Simulation summary

Q: What does MACE-MPA-0 (machine-learned potential) give for orthorhombic Cs4Cu2PBi (Amm2)?
A: The enthalpy of formation is -0.2 eV per atom.

Q: What does PBEsol give for trigonal BaRhSO6 (P312)?
A: The V/N is 13 Å^3/atom.